Calculated properties

1. Sr₂Mg₃Zn₆ (Cmmm, #65): r2SCAN meta-GGA R(450 nm) 66 %, R(550 nm) 70 %, R(633 nm) 75 %, R(650 nm) 76 %
2. AgAu₆Zn₆ (P6/mmm, #191): r2SCAN meta-GGA formation energy -0.15 eV atom⁻¹
3. Nb₆Cu₇ (R3̄m, #166): r2SCAN meta-GGA net magnetic moment μ 0.17 μ_B/atom
4. BiAuTe₂ (R3̄m, #166): r2SCAN+rVV10 mean atomic volume 28.1 A^3/atom
5. C10H10AgF6N4PS (P21212): r2SCAN+rVV10 in-plane conduction-band effective mass 4.8 m_e, density of states effective mass for electrons 10 m_e, effective DOS Nc (T = 300 K) 8.3e+20 per cm³, energy offset of the second conduction band from the first 0.00 eV, mh 13 m_e, in-plane hole mass 9.4 m_e
6. C₁₂H₁₀CuN₂O₈ (P1̄, #2): r2SCAN+rVV10 E(VB) − E(VB−1) in the spin channel of the valence-band maximum 0.03 eV
7. K₃IrO₅ (P3₁21, #152): r2SCAN meta-GGA Ir spin moment magnitude (with SOC) 0.58 μ_B
8. Ta2O5 (P2/m): r2SCAN meta-GGA effective mass of holes in the b direction 1.2 m_e, hole mass along the a-axis 2.7 m_e